Simulation summary

DFT (r2SCAN) run on rhombohedral LaCa₂Sr [No. 166] finished: enthalpy of formation = 0.06 eV atom⁻¹
r²SCAN+U run on trigonal PuAlAcO₆ [No. 149] finished: V_zz at the O nucleus = 3.10 ×10²¹ V/m², O-site field-gradient asymmetry parameter = 0.99, magnitude of the O quadrupole coupling constant = 1.92 MHz, highest O NQR frequency = 0.508 MHz
DFT (r2SCAN) run on orthorhombic CaCuO₅As [No. 19] finished: electron effective mass m_n* (density of states) = 11 m0, effective density of states at the conduction band edge at room temperature = 9.1e+20 cm^-3, energy difference between the first and second conduction bands = 0.00 eV, effective mass (holes) = 6.1 m0, m_h* (DOS) = 14 m0, valence band effective density of states N_v at room temperature = 1.3e+21 cm^-3
DFT (r2SCAN) run on hexagonal Sr₇H₁₂Br₂ [No. 174] finished: valence-band hole effective mass within the ab plane = 12 m0, hole effective mass along c = 1.4 m0
DFT (r2SCAN) run on Ca2NiB10 [Pbam] finished: reflectance at 450 nm = 40 %, reflectance at 550 nm = 47 %, reflectance at 633 nm = 46 %, reflectance at 650 nm = 46 %
DFT (r2SCAN) run on orthorhombic AuRhNiZr [No. 47] finished: Zr 4d PDOS per atom integrated over occupied states = 3.0, centre of gravity of the occupied Zr 4d states with respect to the Fermi energy = -3.86 eV, Ni 3d PDOS per atom integrated over occupied states = 8.9, centre of gravity of the occupied Ni 3d states with respect to the Fermi energy = -2.20 eV, Rh 4d PDOS per atom integrated over occupied states = 8.4, centre of gravity of the occupied Rh 4d states with respect to the Fermi energy = -3.32 eV
DFT (r2SCAN) run on tetragonal Pd₆MnCa [No. 123] finished: cell volume per atom = 16.0 A^3/atom
r²SCAN+rVV10 run on monoclinic PuCdRbS₃ [No. 11] finished: electron effective mass m_n* (density of states) = 8.9 m0, effective density of states at the conduction band edge at room temperature = 6.7e+20 cm^-3, spacing of the two lowest conduction bands in the spin channel of the CBM = 0.00 eV, absolute energy difference between the majority- and minority-spin conduction band edges = 0.53 eV, effective mass (holes) = 1.2 m0, m_h* (DOS) = 1.9 m0